With r²SCAN, we obtain for the recoil ejection of Br from the surface of initially clean Al(110) with 1.1 Br atoms added per nm² (primary knock-on atom Br in the topmost position, 1 Br–Al bond to the slab, directed along the normal toward vacuum, 0.90 nm² cell, 0 K) a length of its Br-Al bond to the surface (before the kick) of 2.32 Å, a Bader charge of the kicked Br (before the kick) of -0.79 e and a mean Bader charge of the Al bonded to it (before the kick) of 0.64 e.